{"formula": "(110) tetragonal TaW2Mo2 surface", "sg": "I4/mmm", "case": "4.5 Å film", "xc": "SevenNet-0 (machine-learned potential)", "surface energy per unit area [J m⁻²]": 2.54}
{"formula": "(110) tetragonal ScNbGa2 surface", "sg": "P4/mmm", "case": "8.2 Å film", "xc": "PW91", "remark": "doubtful: it includes the strain energy of another functional's geometry", "surface energy per unit area [J m⁻²]": 1.12}
{"formula": "(110) orthorhombic chromium tetraboride surface", "sg": "Immm", "case": "9.7 Å film", "xc": "LDA", "remark": "doubtful: it includes the strain energy of another functional's geometry", "surface energy per unit area [J m⁻²]": 3.01}
{"formula": "(11-20) delta1-molybdenum mononitride surface", "case": "4.3 Å film", "xc": "PBEsol", "remark": "doubtful: it includes the strain energy of another functional's geometry", "surface energy per unit area [J m⁻²]": 2.48}
{"formula": "NiAs-type VP", "sg": "P63/mmc", "case": "(10-10) surface, 5.3 Å film", "xc": "PBEsol", "surface energy per unit area [J m⁻²]": 1.87}
{"formula": "(110) beta-thorium chloride surface", "case": "14.9 Å film", "xc": "r²SCAN+rVV10", "remark": "doubtful: it includes the strain energy of another functional's geometry", "surface energy per unit area [J m⁻²]": 0.43}
{"formula": "B19 TiAu", "sg": "Pmma", "case": "(110) surface, 7.3 Å film", "xc": "PBE", "remark": "doubtful: it includes the strain energy of another functional's geometry", "surface energy per unit area [J m⁻²]": 1.47}
{"formula": "(10-10) rhombohedral MoRe surface", "sg": "R-3m", "case": "4.0 Å film", "xc": "PET-OMat-S (machine-learned potential)", "surface energy per unit area [J m⁻²]": 2.80}
{"formula": "Al2S3", "sg": "R-3c", "case": "(10-11) surface, 7.5 Å film", "xc": "PBEsol", "surface energy per unit area [J m⁻²]": 0.26}
{"formula": "(10-11) trigonal PdCo2Si6 surface", "sg": "P-3m1", "case": "6.2 Å film", "xc": "MACE-MPA-0 (machine-learned potential)", "surface energy per unit area [J m⁻²]": 1.19}
{"formula": "CoNi", "sg": "Fd-3m", "case": "(001) surface, 3.5 Å film", "xc": "rev-vdW-DF2", "remark": "doubtful: it includes the strain energy of another functional's geometry", "surface energy per unit area [J m⁻²]": 2.67}
{"formula": "(100) monoclinic W2MoSi6 surface", "sg": "C2/m", "case": "11.8 Å film", "xc": "SevenNet-l3i5 (machine-learned potential)", "surface energy per unit area [J m⁻²]": 2.41}
{"formula": "(11-20) trigonal Ru2PtNi surface", "sg": "P3m1", "case": "5.4 Å film", "xc": "PET-OMat-S (machine-learned potential)", "surface energy per unit area [J m⁻²]": 2.57}
{"formula": "(010) monoclinic ordered NiGe0.5Si0.5 surface", "sg": "P2_1/m", "case": "10.1 Å film", "xc": "PBEsol", "surface energy per unit area [J m⁻²]": 1.89}
{"formula": "rammelsbergite (nickel diarsenide)", "case": "(100) slab, 7.0 Å film", "xc": "PBE", "surface energy per unit area [J m⁻²]": 1.19}
{"formula": "w-BN", "sg": "P63mc", "case": "(11-20) surface, 5.1 Å film", "xc": "PBE", "surface energy per unit area [J m⁻²]": 2.08}
{"formula": "(110) tetragonal strontium disilicide surface", "case": "10.9 Å film", "xc": "PBEsol", "surface energy per unit area [J m⁻²]": 0.80}
{"formula": "(10-10) trigonal TiMoN2 surface", "sg": "P-3m1", "case": "7.4 Å film", "xc": "PBE", "surface energy per unit area [J m⁻²]": 2.00}
{"formula": "(101) C16 Zr2Fe surface", "case": "8.3 Å film", "xc": "MACE-MPA-0 (machine-learned potential)", "surface energy per unit area [J m⁻²]": 1.80}
{"formula": "(001) cotunnite-type thorium disulphide surface", "case": "8.6 Å film", "xc": "PET-MAD-S 1.6 (machine-learned potential)", "surface energy per unit area [J m⁻²]": 0.56}
{"formula": "(100) orthorhombic HInO2 surface", "sg": "Pmn2_1", "case": "6.7 Å film", "xc": "r²SCAN", "surface energy per unit area [J m⁻²]": 1.30}
{"formula": "GeSiN2O", "sg": "P21", "case": "(001) surface, 9.6 Å film", "xc": "PBEsol", "surface energy per unit area [J m⁻²]": 1.58}
{"formula": "chalcopyrite CuGaS2", "sg": "I-42d", "case": "(110) surface, 3.8 Å film", "xc": "PBEsol+D3", "remark": "doubtful: it includes the strain energy of another functional's geometry", "surface energy per unit area [J m⁻²]": 0.76}
{"formula": "Cd3Hg3S3TeSe2", "sg": "P31m", "case": "(10-10) surface, 6.4 Å film", "xc": "PBE", "remark": "doubtful: it includes the strain energy of another functional's geometry", "surface energy per unit area [J m⁻²]": 0.18}